Computed values

Within r2SCAN+rVV10, the strontium gold zinc antimonide Sr3Au2Zn2Sb4 (space group #164) is found to have a per-atom electron population of the occupied Au(5d) states of 9.8, an occupied Au 5d band centre relative to EF of -5.27 eV, a per-atom electron population of the occupied Zn(3d) states of 10, an occupied Zn 3d band centre relative to EF of -7.86 eV, a per-atom electron population of the occupied Sb(5s) states of 1.8 and an occupied Sb 5s band centre relative to EF of -9.90 eV.

Within DFT-r2SCAN, Sc3O3(AsO4) (space group R3m) is found to have an electron density-of-states effective mass of 6.3 m_e, an effective density of states for electrons at T = 300 K of 4e+20 per cm³, an energy difference between the first and second conduction bands of 0.54 eV, a hole effective mass of 3.4 m_e, a valence band DOS mass of 11 m_e and a valence-band effective DOS at 300 K of 8.8e+20 per cm³.

CaAlIO6 (space group #163) was studied in DFT-r2SCAN, where its electron effective mass m* equals 0.74 m_e.

LaMg4Rh2 (space group P42/mnm) was studied in DFT-r2SCAN, where its interband ε2 at 0.5 eV equals 96, its interband ε2 at 0.75 eV equals 62, its interband ε2 at 1 eV equals 40, its interband ε2 at 1.25 eV equals 36, its interband ε2 at 1.5 eV equals 30 and its interband ε2 at 2 eV equals 18.

the calcium cerium zirconium phosphide Ca2CeZrP4 (space group #10) was studied in r2SCAN shifted to the HSE06 gap, where its long-wavelength refractive index equals 4.13, its ion-clamped dielectric constant equals 17.0, its n at 589 nm equals 3.17, its long-wavelength Δn equals 0.566, its birefringence at 589 nm equals 0.213 and its energy at which direct absorption first reaches 1 per micrometre equals 0.66 eV.

Within DFT-r2SCAN, the yttrium silver carbide Y4AgC2 (space group #63) is found to have an E_form of -0.33 eV per atom.

the iron aluminum silicide Fe6AlSi (space group #123) was studied in DFT-r2SCAN, where its shear elastic modulus equals 69.2 GPa, its Young modulus equals 182 GPa, its Poisson coefficient equals 0.32, its mass density equals 6.86 g/cm^3, its hydrostatic bulk modulus equals 164 GPa and its universal anisotropy factor AU equals 3.9.

the rubidium strontium plutonium bromide RbSrPuBr6 (space group #163) was studied in r2SCAN+rVV10, where its energy above the hull (EAH) equals 55 meV per atom, its cohesive energy equals 3.79 eV per atom, its mass density equals 4.16 g/cm^3 and its formation energy with SOC equals -2.069 eV per atom.

the lithium tin vanadium oxide Li3SnV4O12 (space group #1) was studied in r2SCAN+U, where its E_form equals -2.34 eV per atom.

Within DFT-HSE06, AgAsSeO6 (space group #149) is found to have a theoretical minimum direct band gap of 2.78 eV and a theoretical band gap including spin-orbit coupling of 1.97 eV.

Within r2SCAN with spin–orbit coupling, the indium sulfide In2S3 (space group #109) is found to have a magnitude of the valence-band spin splitting of 0.00 meV and a conduction-band spin splitting of 0.00 meV.

intermetallic ScZr2Ni2 (space group #127) was studied in DFT-r2SCAN, where its volume equals 17.7 Å³ per atom.

Within r2SCAN with spin–orbit coupling, C11H16ClN3O6S2 (space group #2) is found to have a r2SCAN gap with SOC of 3.44 eV.

BaAg8In4 (space group I4/mmm) was studied in DFT-r2SCAN, where its Ba-site Vzz equals 1.78 ×10²¹ V/m², its ηQ(Ba) equals 0.00, its absolute value of the nuclear quadrupole coupling constant of barium equals 10.2 MHz, its position of the highest-frequency peak in the barium NQR spectrum equals 5.09 MHz, its In-site Vzz equals -4.90 ×10²¹ V/m² and its ηQ(In) equals 0.04.

Ag2GeTe4 (space group #121) was studied in r2SCAN+rVV10, where its Drude plasma energy ħΩ_p equals 2.70 eV, its square root of the mean-square Fermi velocity equals 3.26 ×10⁵ m/s, its resistivity–mean free path product (ρλ) equals 23.8 ×10⁻¹⁶ Ω m², its minimum plasma frequency equals 2.60 eV, its plasma frequency along the direction where it is highest equals 2.89 eV and its resistivity–mean free path product along the best axis equals 23.3 ×10⁻¹⁶ Ω m².

the potassium zinc tin oxide K2ZnSnO4 (space group #82) was studied in DFT-r2SCAN, where its electron effective mass m* equals 0.41 m_e.